Computed values

## double perovskite Ca3TeO6, native O interstitial, in the growth that favours it most
r²SCAN with HSE06 band edges results
defect formation enthalpy with the Fermi energy at midgap: 2.42 eV

## Ti3Al0.5Ge0.5C2 (space group P6_3/mmc), random solid solution
DFT (r2SCAN) results
heat of formation: -0.9 eV per atom

## PbSnTe2 (space group P4/mmm), Sn migration by the vacancy mechanism, charge: 2, path: the easiest
r²SCAN+rVV10 on a learned potential's paths results
barrier height for migration: 1.37 eV

## rhombohedral O3 Sr1 Ti1 (11-20) (space group R-3c), outermost layer 2 O, subsurface O, from the bulk band edges
hybrid DFT (HSE06) results
CBM depth below vacuum: 3.8 eV
experiment: O3 Sr1 Ti1 (Pm-3m): electron affinity 3.9 eV

## orthorhombic Co1 Sb2 (110) (space group Pnnm), outermost layer Sb, subsurface Sb and 2 Co
DFT (r2SCAN) results
surface relaxation Δz of the outer Sb atoms (relative to the slab center, outward positive): -0.30 angstrom

## MgZnSe2 (space group P3m1), Li on Mg's site
r²SCAN+rVV10 with HSE06 band edges results
remark: further charges may be stable
emission FWHM at 300 K for electron capture in charge state 0: 0.40 eV

## orthorhombic Cd1 Cl3 H3 O1 (101) (space group Pnma), outermost layer Cl, subsurface 2 Cl, from the bulk band edges
hybrid DFT (HSE06) results
ionization potential: 8.4 eV

## orthorhombic O3 Sr2 Zn1 (space group Pnma), Zn-on-Sr antisite defect, site 4c at 0.22 0.25 0.95
r²SCAN with HSE06 band edges results
number of unpaired electrons in the +1 charge state: 1
number of unpaired electrons in the 0 charge state: 0.00
number of unpaired electrons in the -1 charge state: 1
number of unpaired electrons in the -2 charge state: 0.00